Calculations on intermetallic Mg2CrRh9 (P4/mmm, No. 123) with DFT-r2SCAN yield an incompressibility of 208 GPa.
With DFT-r2SCAN, we obtain for La4P3O4 (Amm2, No. 38) an incompressibility of 72 GPa.
With r2SCAN+rVV10, we obtain for ordered Cs0.5Li0.5Cl (P4/nmm, No. 129) an incompressibility of 22 GPa.
Calculations on intermetallic Pd3PtCu4 (P4/mmm, No. 123) with DFT-r2SCAN yield an incompressibility of 182 GPa.